Task: estimate the HSE06 hybrid DFT result for an iron interstitial in zinc-blende Si0.5Ge0.5 (an ordered alloy, charge +1, spin 3/2, about C3v symmetry, nucleus: Si with 4 Ge at 2.40 Å, 4.62 Å from the atom with the most spin, mean of 3 alike).
Answer: Voronoi spin population of the atom 0.004 electrons, integrated s spin density inside the atomic PAW sphere 0.001 electrons and local p-channel spin population (PAW-sphere projection) 0.002 electrons

Q: What does PBEsol on HSE06 geometries give for an oxygen interstitial in 4H-silicon carbide (No. 186) (4H polytype, charge +1, spin 1/2, about Cs symmetry, nucleus: Si with 1 O at 1.76 Å and 3 C at 1.83 to 1.86 Å, 2.55 Å from the atom with the most spin, mean of 2 alike)?
A: The Voronoi spin population of the atom is 0.010 electrons.

Task: estimate the PBEsol on HSE06 geometries result for a defect pair of a carbon interstitial and a hydrogen interstitial in diamond cubic silicon (No. 227) (charge 0, spin 1/2, about C1 symmetry, nucleus: Si with 1 C at 1.89 Å and 3 Si at 2.32 to 2.43 Å, 3.15 Å from the atom with the most spin).
Answer: Voronoi spin population of the atom 0.016 electrons

Task: estimate the DD-PBE0 on HSE06 geometries result for a titanium interstitial in beta-silicon nitride (charge +2, spin 1, about S6 symmetry, nucleus: Si with 4 N at 1.72 to 1.78 Å, 3.47 Å from the atom with the most spin, mean of 6 alike).
Answer: Voronoi spin population of the atom 0.002 electrons

Q: What does PBEsol on HSE06 geometries give for interstitial F next to interstitial H in α-quartz SiO2 (P3221) (charge +1, spin 1/2, about C1 symmetry, nucleus: Si with 4 O at 1.60 to 1.81 Å and 1 F at 1.63 Å, 1.81 Å from the atom with the most spin) (remark: HSE06, which gave the structure, may spread the hole too far)?
A: The Voronoi spin population of the atom is -0.007 electrons.

Task: estimate the PBEsol on HSE06 geometries result for a defect pair of a carbon atom occupying an oxygen lattice site and a silicon atom occupying a hafnium lattice site in monoclinic hafnia (No. 14) (charge +1, spin 1/2, on the O site with 4 Hf at a mean 2.20 Å, about C1 symmetry, nucleus: Hf with 7 O at 2.01 to 2.37 Å, 3.37 Å from the atom with the most spin) (remark: this charge is never the stable one).
Answer: Voronoi spin population of the atom 0.008 electrons

Q: What does r2SCAN on HSE06 geometries give for Cu on C's site in C (Fd-3m) (charge -2, spin 1/2, about Cs symmetry, nucleus: C with 3 C at 1.48 to 1.50 Å and 1 Cu at 1.78 Å, 1.78 Å from the atom with the most spin, mean of 2 alike)?
A: The Voronoi spin population of the atom is 0.056 electrons.

Q: What does PBEsol on HSE06 geometries give for an arsenic-site vacancy in zinc-blende gallium(III) arsenide (No. 216) (charge +2, spin 1/2, about C3v symmetry, nucleus: Ga with 4 As at 2.45 to 2.46 Å, 7.83 Å from the atom with the most spin, mean of 6 alike) (remark: this charge is never the stable one)?
A: The Voronoi spin population of the atom is 0.002 electrons.

Task: estimate the PBEsol on HSE06 geometries result for a chromium atom occupying a gallium lattice site in monoclinic gallium(III) oxide (charge +2, spin 1/2, on the Ga site with 4 O at a mean 1.84 Å, about Cs symmetry, nucleus: Cr with 4 O at 1.67 to 1.71 Å, part of the defect and with the most spin).
Answer: Voronoi spin population of the atom 0.889 electrons

Q: What does DD-PBE0 on HSE06 geometries give for interstitial O in hexagonal La2O3 (P-3m1) (charge +1, spin 1/2, about Ci symmetry, nucleus: La with 7 O at 2.29 to 2.73 Å, 2.6 Å from the atom with the most spin, mean of 2 alike) (remark: this charge is never the stable one)?
A: The Voronoi spin population of the atom is 0.000 electrons.

Q: What does DD-PBE0 on HSE06 geometries give for a hafnium-site vacancy in ordered Hf0.5Zr0.5O2 (No. 7) (polar orthorhombic phase, Hf and Zr in alternate (001) planes, charge -3, spin 1/2, about C1 symmetry, nucleus: Hf with 7 O at 2.04 to 2.26 Å, 3.21 Å from the atom with the most spin) (remark: this charge is never the stable one)?
A: The Voronoi spin population of the atom is -0.002 electrons.

Q: What does PBEsol on HSE06 geometries give for Cu on Si's site in Si2N2O (Cmc21) (charge +1, spin 2, about C1 symmetry, nucleus: Cu with 1 O at 1.78 Å and 3 N at 1.85 to 1.97 Å, part of the defect and with the most spin)?
A: The Voronoi spin population of the atom is 0.888 electrons.

Task: estimate the r2SCAN on HSE06 geometries result for a defect pair of a carbon atom occupying an aluminum lattice site and the oxygen self-interstitial in α-aluminum oxide (No. 167) (charge 0, spin 1/2, about C1 symmetry, nucleus: C with 3 O at 1.20 to 1.35 Å, part of the defect, 2.43 Å from the atom with the most spin) (remark: this charge is never the stable one).
Answer: Voronoi spin population of the atom 0.061 electrons